| Formula | Symmetry | System | Theory | Remark | Result |
|---|---|---|---|---|---|
| SnSi₃Ge₄ | P3m1 | Bi-for-Sn substitution, 1 in 4 | GFN1-xTB (tight binding) | - | average DOS within approximately ±0.4 eV of the Fermi level 0.147 states/eV per atom |
| CoCu2 | C2/m | (100) surface, 6.1 Å film | PBE | - | average DOS within approximately ±0.2 eV of the Fermi level 1.080 states/eV per atom; electron spin polarization in an energy window around EF -67.55 %; maximum site-projected spin moment 1.542 Bohr magnetons |
| PtZrS₂Se₂ | Pm | 2D sheet, 1 layer | rev-vdW-DF2 | doubtful | VBM depth below vacuum 6.01 eV |
| titanium niobium germanide TiNbGe₂ | Cmmm | - | PBE | doubtful: it includes the strain energy of another functional's geometry | formation enthalpy -0.34 eV per atom |